compound  symmetry  functional  remark  average electron effective mass [mₑ]
Pt2ZrS6  C2/m  r²SCAN+D3(BJ)  doubtful  0.81
AuLa2LiO2Se2  P-4m2  TM  -  0.28
Cs2SN2  R-3m  BEEF-vdW  -  1.48
ordered Ge0.125Si0.875C  P-4m2  r²SCAN  doubtful  0.32
YLa5O9  P31m  GGA-PBEsol  -  1.27
BiInTe2  R3m  MN15-L  -  0.22
HfSc2MgO6  R3  vdW-DF2  doubtful  3.05
GaScRb2Br6  R-3  r²SCAN  doubtful  1.14
Y2OH4  R-3m  r²SCAN  -  0.95
ordered MgS0.2Te0.8  R3m  r²SCAN+rVV10  -  0.27
Ba2SrPbTeS3  Pm  GGA-PBEsol  doubtful  0.49
AgHBrI  Pm  DFT-LDA  -  0.38